Calculated properties

crystal & space group & case & functional & remark & result \\
\hline
Sc-Sn compound ScSn$_2$ & I4$_1$/amd & r2SCAN lattice parameters and atomic positions & HSE06 + Boltzmann transport with a constant mean free path & not checked against measurements & transverse orbital magnetoresistance Δρ/ρ (averaged over three axes, with field times mean free path at 100 T nm) 4.3 %; transverse orbital magnetoresistance Δρ/ρ (averaged over three axes, with field times mean free path at 1000 T nm) 93 %; longitudinal orbital magnetoresistance Δρ/ρ (averaged over three axes, with field times mean free path at 100 T nm) 1.8 %; longitudinal orbital magnetoresistance Δρ/ρ (averaged over three axes, with field times mean free path at 1000 T nm) 25 % \\
gaseous TiH(CH3)Cp2 & - & - & ωB97X-D3(BJ) & - & dipole moment 1.83 D \\
CH on S's site in free-standing monolayer 2H-MoS2 & - & - & r²SCAN+rVV10 & a lower bound, as the guest's own compounds aren't counted; not checked against measurements & formation energy when neutral (Mo-rich, with C from graphite and H from H2 gas) 1.40 eV; formation energy when neutral (S-rich, with C from graphite and H from H2 gas) 2.79 eV \\
am-Ga$_2$O$_3$ & - & Ga atom (neighbours O at 1.82, 1.84, 1.89 and 1.91 Å; nearest metal Ga at 2.82 Å; 5.13 Å from the defect) at an O vacancy holding one H (charge 0; as H on metal; the missing O was bonded to 3 Ga; nearest metals Ga at 1.9 Å, Ga at 2.0 Å, Ga at 2.4 Å, Ga at 3.4 Å and Ga at 3.6 Å) & LAK on r²SCAN geometries & a learned potential made the glass; it may ionize in a larger cell; this form is never the stable one in HSE06 & net s spin on the atom (in its PAW sphere) 0.006 electrons; net p spin on the atom (in its PAW sphere) 0.001 electrons; net d spin on the atom (in its PAW sphere) 0.000 electrons \\